bare tetragonal SrTiO3(001), TiO2-ended, ordered monolayer of the phosphonic acid C6H7O3P (R-PO(OH)2 → RPO3H* + H*, R = phenyl, H* on a surface anion), 4.95 molecules per nm², 3 per cell by optB88-vdW on rev-vdW-DF2 geometries (remark: this kind of calculation missed its lab check; such changes were mostly too negative; not every molecule is bonded to the surface; protons moved, so the layer isn't quite the equation's product) → change in work function on coating (the step in the vacuum level, with no band bending) -1.11 eV